[DFT (PBEsol)] monoclinic YBi3O2S4 (Cm) (remark: doubtful: the cell and its end members may not have kept one structure): mixing enthalpy with respect to Ibam Bi2OS2 and Ibam Y2OS2 = 6.157 meV per atom
[r2SCAN+D3(BJ)] orthorhombic YBiOS2 (Ima2) (remark: doubtful: it includes the strain energy of another functional's geometry): mixing enthalpy with respect to Ibam Bi2OS2 and Ibam Y2OS2 = -2.890 meV per atom